Computed values

Compound & Symmetry & Case & Method & Remark & Result & observed \\
\hline
FeRhNi4 & Amm2 & - & DFT-LDA & - & magnetic moment per atom 1.00 μB per atom & - \\
K2NiF4-type rubidium tetrafluorozincate & - & - & vdW-DF2 & - & formation energy -2.98 eV atom⁻¹ & - \\
antifluorite dimagnesium silicide & - & (001) biaxial strain, ε∥ = +2%, ε⊥ = 0 & mBJ & - & calculated Eg 0.51 eV & unstrained Mg2Si (antifluorite, Fm-3m): band gap = 0.78 eV (indirect, extrapolated to 0 K, electrical measurements) \\
PdZn3 & I4/mmm & - & DFT (r2SCAN) & - & V/N 13.9 Å³ per atom & - \\
KRbAl2S4 & Pm & - & SG4 & - & calculated Eg 3.35 eV & - \\
LaMgAuAg & R3m, rhombohedral & - & MACE-MPA-0 (machine-learned potential) & - & Hill shear modulus 23.44 GPa; Young's modulus E in the Hill approximation 62.22 GPa; elastic stiffness constant C11 91.92 GPa; elastic stiffness constant C12 42.74 GPa; elastic stiffness constant C13 48.99 GPa; elastic stiffness constant C33 75.41 GPa & - \\
Li2AgSO4F & P-42m, tetragonal & - & SevenNet-l3i5 (machine-learned potential) & - & V/N 12.3 Å³ per atom & - \\
RuPdGa2 & Fm-3m, cubic & - & DFT (PBEsol) & without LO-TO splitting & maximum zone-center phonon frequency (no LO-TO splitting) 196 1/cm & - \\
ordered Si0.5Ge0.5 & P-3m1, trigonal & (0001) plane strained biaxially by +0.75% & GFN1-xTB (tight binding) & - & strain energy per atom 1.317 meV per atom; mean in-plane normal stress in the tension-positive convention 1.223 GPa & - \\
CaPt2B2C & I4/mmm, tetragonal & - & DFT (r2SCAN) & - & c-axis resistivity–mean free path product 29.91 10⁻¹⁶ Ω m² & - \\
ordered Zn0.5Hg0.5Te & P3m1, trigonal & (11-20) plane strained biaxially by +1.5% & DFT (r2SCAN) & - & lattice strain Δd/d0 of the (11-20) planes -1.262 % & - \\
Ga2Al4P3Sb3 & P-4m2, tetragonal & - & DFT (r2SCAN) & without LO-TO splitting & maximum zone-center phonon frequency (no LO-TO splitting) 421 1/cm & - \\
La2AuSi & Amm2, orthorhombic & - & PBEsol+D3(BJ) & - & V/N 24.7 Å³ per atom & - \\
BaSrMg & F-43m, cubic & at the lattice parameters of BaSrIn & DFT (PBEsol) & - & electron mean free path λ (300 K) 2.732 nm & - \\
RhNiAl2 & P4/mmm & - & DFT (PBEsol) & - & mean density of states in a window of roughly ±0.2 eV centred on EF 0.423 states/eV per atom; avg. Fermi velocity vF 4.766 10⁵ m/s; Hill shear modulus 85.49 GPa; Young's modulus E in the Hill approximation 223.2 GPa; elastic stiffness constant C11 264.6 GPa; elastic stiffness constant C12 147.9 GPa & - \\
Ca3Tl3SeS2Cl3 & Cm, monoclinic & - & r2SCAN+rVV10 & - & V/N 28.1 Å³ per atom & - \\